{"compound": "amorphous-phase Ta2O5", "system": "one H2O molecule", "method": "transition-state theory on rev-vdW-DF2 on r2SCAN+rVV10 geometries", "remark": "not checked against measurements; a learned potential made the glass; for the intact gas, which may also react with the glass; uncertain by an order of magnitude or more; a real film may be far more permeable; in some cells a lower path may be missing, or the top is approximate, as no saddle converged, or the gas reacts beyond the saddle, or one of the path's saddles is unconfirmed, so the barrier may be too low", "median log10 gas permeability over 5 cells (mol·m⁻¹·s⁻¹·Pa⁻¹, dilute limit, 200 °C)": -28.9, "median log10 gas permeability over 5 cells (mol·m⁻¹·s⁻¹·Pa⁻¹, dilute limit, 400 °C)": -24.9}
{"compound": "fluorosilicate glass (SiOF) with 7% F (modelled as Si36F8O68)", "system": "one Cl2 molecule", "method": "transition-state theory on r2SCAN+rVV10", "remark": "not checked against measurements; the glass is a bond-switching model; may hold only below about 10^4 Pa; uncertain by an order of magnitude or more; a real film may be far more permeable", "median log10 gas permeability over 5 cells (mol·m⁻¹·s⁻¹·Pa⁻¹, dilute limit, 25 °C)": -32.4}
{"compound": "borophosphosilicate glass with three B and two P to 14 Si (modelled as Si28B6P4O75)", "system": "one Xe atom", "method": "transition-state theory on PBE0-D3(BJ) on r2SCAN+rVV10 geometries", "remark": "not checked against measurements; the glass is a bond-switching model; uncertain by an order of magnitude or more; a real film may be far more permeable; in some cells a lower path may be missing, or counted from a lower form of the glass", "median log10 gas permeability over 5 cells (mol·m⁻¹·s⁻¹·Pa⁻¹, dilute limit, 25 °C)": -56.5, "median log10 gas permeability over 5 cells (mol·m⁻¹·s⁻¹·Pa⁻¹, dilute limit, 200 °C)": -41.0, "median log10 gas permeability over 5 cells (mol·m⁻¹·s⁻¹·Pa⁻¹, dilute limit, 400 °C)": -33.1, "median log10 gas permeability over 5 cells (mol·m⁻¹·s⁻¹·Pa⁻¹, dilute limit, 900 °C)": -25.1}
{"compound": "OSG network (SiCOH) of composition Si30C10O55H30 with a third as many CH3 groups as silicon atoms", "system": "one He atom", "method": "transition-state theory on r2SCAN on r2SCAN+rVV10 geometries", "remark": "not checked against measurements; the glass is a bond-switching model; uncertain by an order of magnitude or more; a real film may be far more permeable; in some cells the top is approximate, as no saddle converged, or what the saddle joins is unconfirmed", "median log10 gas permeability over 5 cells (mol·m⁻¹·s⁻¹·Pa⁻¹, dilute limit, 25 °C)": -15.6, "median log10 gas permeability over 5 cells (mol·m⁻¹·s⁻¹·Pa⁻¹, dilute limit, 200 °C)": -14.5, "median log10 gas permeability over 5 cells (mol·m⁻¹·s⁻¹·Pa⁻¹, dilute limit, 400 °C)": -13.9}
{"compound": "amorphous SiO2 of low density", "system": "one HF molecule, at one cell's bottleneck, in a ring of 11 Si and 11 O atoms, centred 2.77 Å from the nearest atom of the undisturbed glass, closest contact H to O 1.93 Å", "method": "transition-state theory on r2SCAN+rVV10", "remark": "not checked against measurements; the glass is a bond-switching model; one of the path's saddles is unconfirmed, so the barrier may be too low; a lower path may be missing; uncertain by an order of magnitude or more; a real film may be far more permeable", "base-10 logarithm of the gas permeability of that cell in mol/(m·s·Pa) at 200 °C in the dilute limit": -12.2, "base-10 logarithm of the gas permeability of that cell in mol/(m·s·Pa) at 400 °C in the dilute limit": -12.7, "base-10 logarithm of the gas permeability of that cell in mol/(m·s·Pa) at 900 °C in the dilute limit": -13.1}
{"compound": "amorphous AlN", "system": "one Kr atom, at one cell's bottleneck, in a ring of 5 Al and 5 N atoms, centred 1.48 Å from the nearest atom of the undisturbed glass, closest contact Kr to Al 2.50 Å", "method": "transition-state theory on r2SCAN+rVV10", "remark": "not checked against measurements; a learned potential made the glass; bonds of the glass change; a lower path may be missing; uncertain by an order of magnitude or more; a real film may be far more permeable", "base-10 logarithm of the gas permeability of that cell in mol/(m·s·Pa) at 25 °C in the dilute limit": -160.1, "base-10 logarithm of the gas permeability of that cell in mol/(m·s·Pa) at 200 °C in the dilute limit": -106.3, "base-10 logarithm of the gas permeability of that cell in mol/(m·s·Pa) at 400 °C in the dilute limit": -79.1}
{"compound": "amorphous silicon oxycarbide with 9% C and no H (modelled as Si42C10O64)", "system": "one H2O molecule, at one cell's bottleneck, in a ring of 7 Si, 2 C and 5 O atoms, centred 1.54 Å from the nearest atom of the undisturbed glass, closest contact H to O 1.69 Å", "method": "transition-state theory on r2SCAN+rVV10", "remark": "not checked against measurements; the glass is a bond-switching model; may hold only below about 10^1 Pa; for the intact gas, which may also react with the glass; uncertain by an order of magnitude or more; a real film may be far more permeable", "base-10 logarithm of the gas permeability of that cell in mol/(m·s·Pa) at 25 °C in the dilute limit": -30.1}
{"compound": "porous organosilicate glass (SiCOH) with a CH3:Si ratio of 2:3 (Si27C18O45H54 model)", "system": "one HF molecule, at the limiting aperture of a single model cell, centered 2.25 Å from the closest atom of the undeformed glass, with a nearest contact of 2.40 Å from diffusant F to network H", "method": "transition-state theory on r2SCAN+rVV10", "remark": "not checked against measurements; the glass is a bond-switching model; may hold only below about 10^4 Pa; the top is approximate, as no saddle converged; uncertain by an order of magnitude or more; a real film may be far more permeable", "base-10 logarithm of the gas permeability of that cell in mol/(m·s·Pa) at 25 °C in the dilute limit": -9.1}
{"compound": "hydrogenated amorphous silicon-carbon alloy (a-SiC:H) with 42 at.% H (model composition Si40C44H60)", "system": "one CO molecule", "method": "transition-state theory on r2SCAN on r2SCAN+rVV10 geometries", "remark": "not checked against measurements; the glass is a bond-switching model; for the intact gas, which may also react with the glass; uncertain by an order of magnitude or more; a real film may be far more permeable; in some cells a lower path may be missing", "median log10 gas permeability over 5 cells (mol·m⁻¹·s⁻¹·Pa⁻¹, dilute limit, 25 °C)": -50.3, "median log10 gas permeability over 5 cells (mol·m⁻¹·s⁻¹·Pa⁻¹, dilute limit, 200 °C)": -37.5, "median log10 gas permeability over 5 cells (mol·m⁻¹·s⁻¹·Pa⁻¹, dilute limit, 400 °C)": -31.0}
{"compound": "a-SiOCN (11 at.% H, Si40O40N18C10H14 supercell)", "system": "one CH4 molecule", "method": "transition-state theory on rev-vdW-DF2 on r2SCAN+rVV10 geometries", "remark": "not checked against measurements; the glass is a bond-switching model; may hold only below about 10^5 Pa; uncertain by an order of magnitude or more; a real film may be far more permeable", "median log10 gas permeability over 5 cells (mol·m⁻¹·s⁻¹·Pa⁻¹, dilute limit, 25 °C)": -41.0}
{"compound": "hydrogenated amorphous carbon (a-C:H) with 36% H (modelled as C96H54)", "system": "one NO molecule, at one cell's bottleneck, centred 1.56 Å from the nearest atom of the undisturbed glass, closest contact N to H 1.91 Å", "method": "transition-state theory on r2SCAN+rVV10", "remark": "not checked against measurements; the glass is a bond-switching model; the search can miss sites where the gas takes an electron or reacts; the gas reacts beyond the saddle; uncertain by an order of magnitude or more; a real film may be far more permeable", "base-10 logarithm of the gas permeability of that cell in mol/(m·s·Pa) at 200 °C in the dilute limit": -29.0, "base-10 logarithm of the gas permeability of that cell in mol/(m·s·Pa) at 400 °C in the dilute limit": -24.9}
{"compound": "amorphous-phase Ga2O3", "system": "one H2 molecule", "method": "transition-state theory on r2SCAN on r2SCAN+rVV10 geometries", "remark": "not checked against measurements; a learned potential made the glass; for the intact gas, which may also react with the glass; uncertain by an order of magnitude or more; a real film may be far more permeable", "median log10 gas permeability over 5 cells (mol·m⁻¹·s⁻¹·Pa⁻¹, dilute limit, 25 °C)": -47.9, "median log10 gas permeability over 5 cells (mol·m⁻¹·s⁻¹·Pa⁻¹, dilute limit, 200 °C)": -35.2, "median log10 gas permeability over 5 cells (mol·m⁻¹·s⁻¹·Pa⁻¹, dilute limit, 400 °C)": -28.8}
{"compound": "amorphous-phase HfO2", "system": "one Kr atom", "method": "transition-state theory on r2SCAN+rVV10", "remark": "not checked against measurements; a learned potential made the glass; uncertain by an order of magnitude or more; a real film may be far more permeable; in some cells the gas only turns or shifts at the saddle, or the barrier is only a lower bound for its path, or a lower path may be missing, or one of the path's saddles is unconfirmed, so the barrier may be too low", "median log10 gas permeability over 5 cells (mol·m⁻¹·s⁻¹·Pa⁻¹, dilute limit, 25 °C)": -123.2, "median log10 gas permeability over 5 cells (mol·m⁻¹·s⁻¹·Pa⁻¹, dilute limit, 200 °C)": -83.0, "median log10 gas permeability over 5 cells (mol·m⁻¹·s⁻¹·Pa⁻¹, dilute limit, 400 °C)": -62.6}
{"compound": "amorphous-phase Al2SiO5", "system": "one Ar atom", "method": "transition-state theory on r2SCAN+rVV10", "remark": "not checked against measurements; a learned potential made the glass; uncertain by an order of magnitude or more; a real film may be far more permeable", "median log10 gas permeability over 5 cells (mol·m⁻¹·s⁻¹·Pa⁻¹, dilute limit, 25 °C)": -64.2, "median log10 gas permeability over 5 cells (mol·m⁻¹·s⁻¹·Pa⁻¹, dilute limit, 200 °C)": -45.8, "median log10 gas permeability over 5 cells (mol·m⁻¹·s⁻¹·Pa⁻¹, dilute limit, 400 °C)": -36.5, "median log10 gas permeability over 5 cells (mol·m⁻¹·s⁻¹·Pa⁻¹, dilute limit, 900 °C)": -27.0}
{"compound": "amorphous SiO2 with one OH group to six Si (modelled as Si36O75H6)", "system": "one HF molecule, at one cell's bottleneck, in a ring of 9 Si and 9 O atoms, centred 2.63 Å from the nearest atom of the undisturbed glass, closest contact H to O 1.72 Å", "method": "transition-state theory on r2SCAN+rVV10", "remark": "not checked against measurements; the glass is a bond-switching model; a lower path may be missing; uncertain by an order of magnitude or more; a real film may be far more permeable", "base-10 logarithm of the gas permeability of that cell in mol/(m·s·Pa) at 200 °C in the dilute limit": -12.1, "base-10 logarithm of the gas permeability of that cell in mol/(m·s·Pa) at 400 °C in the dilute limit": -12.8}
{"compound": "a-BN (sp²)", "system": "one NH3 molecule, bottleneck geometry for a single cell: centre to nearest atom of the empty glass 2.24 Å, ring composition 8 B and 8 N, shortest guest–glass separation H···N 2.07 Å", "method": "transition-state theory on r2SCAN+rVV10", "remark": "not checked against measurements; the glass is a bond-switching model; may hold only below about 10^-11 Pa; for the intact gas, which may also react with the glass; a lower path may be missing; uncertain by an order of magnitude or more; a real film may be far more permeable", "base-10 logarithm of the gas permeability of that cell in mol/(m·s·Pa) at 25 °C in the dilute limit": -41.5}